Calculated properties

BP:O (F-43m, [O] = 1.3×10²¹ cm⁻³, 3.12% of the P sublattice), without spin-orbit coupling, r2SCAN cell size and shape kept as before doping, periodically spaced neutral dopants, local point group 3m | r2SCAN (remark: not checked against measurements) | dopant scattering potential for electrons (rms matrix element times cell volume, between states 0.69 Å⁻¹ apart and 0.04 eV from the band edge) 93 eV Å³
Ge-doped diamond (Fd-3m) with [Ge] = 2.8×10²¹ cm⁻³ (1.56 at.% on C sites), without spin-orbit coupling, periodic arrangement of neutral dopant atoms, undoped bulk r2SCAN cell dimensions | TASK on r2SCAN geometries (remark: not checked against measurements) | dopant scattering potential for electrons (rms matrix element times cell volume, between states 0.88 Å⁻¹ apart and 0.00 eV from the band edge) 17 eV Å³
heavily doped GaAs (F-43m) with 3.12% substitution of Ga by Al ([Al] = 6.9×10²⁰ cm⁻³), without spin-orbit coupling, periodic arrangement of neutral dopant atoms, undoped bulk r2SCAN cell dimensions | r2SCAN (remark: not checked against measurements) | dopant scattering potential for electrons (rms matrix element times cell volume, between states 0.96 Å⁻¹ apart and 0.42 eV from the band edge) 29 eV Å³
MgZnO2 (Pmc21) with Ga on 6.25% of the Zn sites (1.3×10²¹ cm⁻³), ordered alloy, periodic array of neutral dopants, at the undoped r2SCAN lattice, no spin-orbit coupling | r2SCAN (remark: not checked against measurements) | dopant scattering potential for electrons (rms matrix element times cell volume, between states 0.74 Å⁻¹ apart and 1.26 eV from the band edge) 48 eV Å³
Ge-substituted anatase TiO$_2$ (I41/amd) ([Ge] = 9.1×10²⁰ cm⁻³, 3.12% of Ti sites), without spin-orbit coupling, periodic arrangement of neutral dopant atoms, undoped bulk r2SCAN cell dimensions | r2SCAN (remark: not checked against measurements) | dopant scattering potential for electrons (rms matrix element times cell volume, between states 0.66 Å⁻¹ apart and 0.12 eV from the band edge) 46 eV Å³
substitutionally I-doped w-CdSe (P6_3mc), I on 6.25% of the Se sites, 1.1×10²¹ cm⁻³, neutral dopants in a periodic supercell, lattice constants fixed at the undoped r2SCAN+rVV10 values, without SOC | r2SCAN (remark: not checked against measurements) | dopant scattering potential for electrons (rms matrix element times cell volume, between states 0.45 Å⁻¹ apart and 0.98 eV from the band edge) 9 eV Å³
heavily doped GaP (F-43m) with 1.56% substitution of P by O ([O] = 3.9×10²⁰ cm⁻³), without spin-orbit coupling, periodic arrangement of neutral dopant atoms, undoped bulk r2SCAN cell dimensions | TASK on r2SCAN geometries (remark: not checked against measurements) | dopant scattering potential for electrons (rms matrix element times cell volume, between states 1.15 Å⁻¹ apart and 0.03 eV from the band edge) 38 eV Å³
heavily lead-doped 4H-SiC (P6_3mc) with 1.56% silicon-site substitution (7.6×10²⁰ cm⁻³), charge-neutral periodic doping, hexagonal site bonded to 4 carbon atoms, cell fixed to the undoped r2SCAN lattice, dopant site symmetry 3m, no spin-orbit interaction | TASK on r2SCAN geometries (remark: not checked against measurements; another form is close in energy, and other methods may prefer it) | dopant scattering potential for electrons (rms matrix element times cell volume, between states 1.18 Å⁻¹ apart and 0.00 eV from the band edge) 19 eV Å³